With PBEsol (partly with r²SCAN force constants) + T-matrix and Boltzmann transport, we obtain for the point defect Mo_Si in 3C-silicon carbide [F-43m] (neutral charge state, spin moment 2 μB, defect density 1×10²⁰ cm⁻³) (remark: the same calculation in r2SCAN missed its lab check; leaves out scattering by the defect's spin or reorientation; from a small supercell, whose images affect the defect strongly) a mean rate of pure mass-difference scattering of phonons by defects at 2 THz of 0.55 ns⁻¹, a mean rate of pure mass-difference scattering of phonons by defects at 3 THz of 4.1 ns⁻¹, a mean rate of pure mass-difference scattering of phonons by defects at 4 THz of 25 ns⁻¹, a mean rate of pure mass-difference scattering of phonons by defects at 6 THz of 290 ns⁻¹, a mean rate of pure mass-difference scattering of phonons by defects at 8 THz of 82 ns⁻¹ and a mean rate of pure mass-difference scattering of phonons by defects at 12 THz of 58 ns⁻¹.